Simulation summary

With PET-OMAD-S (machine-learned potential), we obtain for Mo4Ru6CoNi (Cm) (+1.5% uniaxial strain along [001]) a strain energy of 2.247 meV/atom and a longitudinal stress in uniaxial tension (+) or compression (−) of 3.720 GPa. With r²SCAN, we obtain for WCrNi₆ (Pmm2, #25) a volume of 11.3 Å3/atom. With PBEsol, we obtain for MgCd₂Te₃ (Cc, #9) (-0.5% uniaxial strain along [010]) a volume of 33.6 Å3/atom. With PBEsol, we obtain for ScMnCu₂ (P4/mmm, #123) a magnetic moment of 0.54 Bohr magnetons per atom. Calculations on BaSrY₂O₅ (P1̄, #2) (P-1 order with 100% unlike pairs) with SevenNet-l3i5+D3(BJ) (machine-learned potential) yield a Hill shear modulus of 44.55 GPa, a Young's modulus (Voigt–Reuss–Hill average) of 116.8 GPa, a highest zone-center phonon frequency of the computed cell of 591.9 cm⁻¹, an energy relative to the Cm ordering of -4.248 meV/atom, a ν (Hill average) of 0.311 and a polycrystalline longitudinal sound velocity of 5.541 km s⁻¹. With BEEF-vdW, we obtain for Lu2PN2 (I4/mmm) a volume of 16.2 Å3/atom. Calculations on MnTiCl₆ (R3̄, #148) with HLE17 yield a magnetic moment of 0.62 Bohr magnetons per atom. With PBEsol, we obtain for CsRbNiH₄ (I4̄m2, #119) (remark: without LO-TO splitting) an ω_max(Γ) of 1845 cm⁻¹. With MS-PBEl, we obtain for RbAg₃I₆ (Cmmm, #65) a DOS within ~0.2 eV of E_F of 0.333 states/eV per atom. With MGGAC, we obtain for B₂ClBr₅ (Pm, #6) a conduction-band effective mass of 2.74 m_0. With rVV10, we obtain for CaB2S4 (I4/m) (remark: doubtful) a hole effective mass (harmonic mean over directions) of 1.013 m_0. Calculations on K3AlF6 (Fm-3m) (+2% biaxial strain in the (001) plane) with evGW@r2SCAN yield a calculated bandgap energy of 11.68 eV. With MACE-MPA-0 (machine-learned potential), we obtain for PtPdSe₃S (P1̄, #2) (P-1 order with 42% unlike pairs) (remark: doubtful: it includes the strain energy of another functional's geometry) an energy relative to the Cm ordering of 4.948 meV/atom. Calculations on TaAg5 (P4/mmm) with PBEsol yield a ΔE_f of 0.12 eV per atom. Calculations on Ba₃CaCo₂O₈ (P3̄m1, #164) with HSE06 (remark: not the ground state) yield a magnetic moment of 0.71 Bohr magnetons per atom. Calculations on C14H24Sn2 (C2/m) (on the lattice of C14H24Ge2) with r2SCAN+rVV10+SOC (remark: doubtful) yield a conduction-band effective mass of 2.01 m_0. Calculations on C₂N₄O₄Te₃ (C2/c, #15) (+1.2% uniaxial strain along [010]) with HSE06+D3 yield a calculated lowest direct band-gap energy E_dir of 1.368 eV, a strain energy of 0.240 meV/atom and a longitudinal stress in uniaxial tension (+) or compression (−) of 0.458 GPa. With PBEsol+SOC, we obtain for MoPt₃Co₂ (P6̄m2, #187) a DOS within ~0.2 eV of E_F of 1.167 states/eV per atom, a maximum local spin moment of 1.874 Bohr magnetons and a maximum absolute m_orb over all atomic sites of 0.081 Bohr magnetons. Calculations on YBr₃ (P6₃/m, #176) with PBEsol yield a hole effective mass (harmonic mean over directions) of 1.123 m_0. Calculations on an atomically thin sheet of SnS₂ (+1.2% biaxial strain in its plane) with PET-OMAD-S (machine-learned potential) yield a strain energy of 2.899 meV/atom and an avg. in-plane σ_2D (tension > 0) of 0.990 N/m. With PBEsol, we obtain for Ta₅Sb (Cmmm, #65) a volume of 18.0 Å3/atom. With LDA, we obtain for Zr₃NbCN₃ (Amm2, #38) a DOS within ~0.2 eV of E_F of 0.322 states/eV per atom. With HSE06, we obtain for AgAlSe₂ (Fdd2, #43) a calculated bandgap energy of 2.33 eV. In experiments on AgAlSe2 (chalcopyrite, I-42d), the band gap is 2.55 eV. With LDA, we obtain for MgCdRh₈Zn₄Sn₂ (I4/mmm, #139) (remark: doubtful: it includes the strain energy of another functional's geometry) a ΔE_f of -0.44 eV per atom. Calculations on SrPb₄O₅ (C2/m, #12) with MACE-MPA-0 (machine-learned potential) yield a volume of 19.9 Å3/atom. With MACE-MPA-0 (machine-learned potential), we obtain for Ca2NiCu3Ga4 (P-4m2) a volume of 17.8 Å3/atom. With PBEsol, we obtain for Mg₃CrO₆ (R3, #146) a frequency of the lowest Γ-point optical mode (negative values denote imaginary frequencies) of 169.0 cm⁻¹. With PBEsol, we obtain for Cu₅Al₄ (I4/mmm, #139) (-3% uniaxial strain along [100]) a volume of 12.9 Å3/atom. Calculations on PbCdTe₂ (Amm2, #38) with MS-PBEl (remark: doubtful: it includes the strain energy of another functional's geometry) yield a ΔE_f of -0.22 eV per atom. Calculations on C₈H₂₄Al₂N₂ (P2₁/c, #14) with HSE06+D3 yield a density ρ of 1.058 g/cm3, an average nearest-neighbor distance of 1.197 Å and an interaxial angle β in the conventional cell of 93.02 degrees. With B3LYP, we obtain for MgZnSc₄Se₈ (F4̄3m, #216) a calculated bandgap energy of 1.86 eV. With PBEsol, we obtain for CsYHgSe₃ (Cmcm, #63) (-0.75% uniaxial strain along [010]) a hole effective mass (harmonic mean over directions) of 0.396 m_0, a strain energy of 0.177 meV/atom and a longitudinal stress in uniaxial tension (+) or compression (−) of -0.216 GPa.